[DFT-r2SCAN] Nb3B4 (Immm): formation energy from the elements = -0.84 eV per atom
[DFT-r2SCAN] Pb3ZnS4 (P4/mmm): formation energy from the elements = -0.58 eV per atom
[DFT-PBEsol] SrRh2S6 (P-31m): formation energy from the elements = -0.61 eV per atom
[DFT-r2SCAN] ordered Hg0.2Zn0.8S0.4Te0.6 (R3m): formation energy from the elements = -0.54 eV per atom
[DFT-r2SCAN] LaAlTa2O8 (I-4): formation energy from the elements = -3.21 eV per atom
[PET-OMAD-S (machine-learned potential)] InAl3BN5 (R3m): formation energy from the elements = -0.86 eV per atom
[DFT-PBEsol] V3Si5C8 (P3m1): formation energy from the elements = 0.01 eV per atom
[DFT-PBEsol] ordered Nb2Al0.5Ga0.5 (Cmmm): formation energy from the elements = -0.19 eV per atom
[SCAN+rVV10] InGaMgSe4 (R3m): formation energy from the elements = -0.76 eV per atom
[DFT (LDA)] Sc3CoGa3Ge2 (P-62m) (remark: doubtful: it includes the strain energy of another functional's geometry): formation energy from the elements = -0.76 eV per atom
[vdW-DF-cx] HfRh5 (Cmmm) (remark: doubtful: it includes the strain energy of another functional's geometry): formation energy from the elements = -0.46 eV per atom
[SevenNet-0 (machine-learned potential)] TaIrCo6 (P4/mmm): formation energy from the elements = -0.10 eV per atom
[MS0] NaGaW2O8 (P-3m1): formation energy from the elements = -2.11 eV per atom
[LAK] Sr2CoCuP2 (P-6m2) (remark: doubtful: it includes the strain energy of another functional's geometry): formation energy from the elements = -0.67 eV per atom
[DFT-r2SCAN] ordered GeCdS0.5Te1.5 (P4/mmm): formation energy from the elements = -0.23 eV per atom
[DFT-HSE06] Ti4C2AsSe (P-6m2): formation energy from the elements = -1.14 eV per atom